We ran HSE on tetragonal La2PdCu (No. 123) and found that its softest optical mode frequency at q = 0 (negative if unstable) is 47.31 cm^-1. We ran PET-OMat-S (machine-learned potential) on CrB-type yttrium monosilicide (No. 63) (-0.8% strain applied along the [100] axis) and found that its strain energy is 0.485 meV per atom and its axial stress under uniaxial loading (tensile positive) is -0.887 GPa. When hexagonal TiRuAl (No. 189) is calculated with GGA-PBEsol, the elastic stiffness constant C33 is 240.3 GPa, the elastic stiffness constant C44 is 40.58 GPa, the Poisson's ratio ν_H in the Hill approximation is 0.392, the polycrystalline P-wave velocity is 5.920 km s⁻¹, the polycrystalline shear wave velocity is 2.496 km s⁻¹ and the Debye temperature from elastic constants is 342.3 K. We ran PET-OMat-S (machine-learned potential) on tetragonal HfZnBi (No. 139) and found that its atomic volume is 22.8 Å³ per atom. We ran PET-OMat-S (machine-learned potential) on orthorhombic NbMo2W (No. 40) and found that its polycrystalline shear wave velocity is 2.585 km s⁻¹ and its Debye temperature from elastic constants is 338.1 K. We ran r2SCAN+SOC on tetragonal Ta4ZrRh (No. 123) and found that its formation energy per atom is -0.10 eV atom⁻¹. When RbCdP (P4/nmm) is calculated with PBEsol on HSE06 bands + SOC, the directionally averaged electron mobility at 300 K is 413.2 cm²/Vs, the μ_n (⊥ c, T = 300 K) is 458.8 cm²/Vs, the electron mobility parallel to c at 300 K is 322.0 cm²/Vs, the Tr(μ_h)/3 at T = 300 K is 28.29 cm²/Vs, the basal-plane hole mobility at 300 K is 39.79 cm²/Vs and the μ_h (∥ c, 300 K) is 5.278 cm²/Vs. When trigonal Y2CN2O2 (No. 164) (biaxially strained by +3% in the (0001) plane, cell otherwise fixed) is calculated with HSE06+BSE, the binding energy E_b of the lowest-energy direct exciton is 0.709 eV and the refractive index at λ = 589 nm from the Bethe–Salpeter equation is 2.046. We ran SOGGA on ScTiFe4 (F-43m) (remark: doubtful) and found that its calculated band gap is 0.00 eV. When tetragonal Ru4PtAl5 (No. 123) is calculated with GGA-PBEsol, the softest optical mode frequency at q = 0 (negative if unstable) is 69.72 cm^-1, the phonon-limited basal-plane resistivity at 300 K is 9.623 μΩ-cm, the phonon-induced electrical resistivity in the c direction at 300 K is 19.79 μΩ-cm, the EPC constant λ is 0.324 and the electronic MFP λ_e (T = 300 K) is 8.775 nm. When orthorhombic GaAl2P3 (No. 44) (+2% strain applied along the [100] axis) is calculated with GFN1-xTB (tight binding), the atomic volume is 21.9 Å³ per atom. We ran LDA on hexagonal CsIrSe2 (No. 194) (remark: without LO-TO splitting) and found that its top zone-centre optical mode is 223 cm^-1. When tetragonal VNi2Si2 (No. 139) is calculated with TPSS, the net magnetic moment μ is 0.21 Bohr magnetons per atom. We ran PET-OMAD-S+D3(BJ) (machine-learned potential) on trigonal In2Ga2STe3 (No. 156) (biaxially strained by +3% in the (0001) plane) and found that its atomic volume is 29.4 Å³ per atom. When orthorhombic strontium indate (No. 62) is calculated with RS-DDH, the calculated direct band gap is 4.231 eV. Measurements on it find a band gap of 3.6 eV (tunnel structure). We ran r2SCAN+D3(BJ) on ThOHI (R-3m) (remark: without LO-TO splitting) and found that its top zone-centre optical mode is 1230 cm^-1.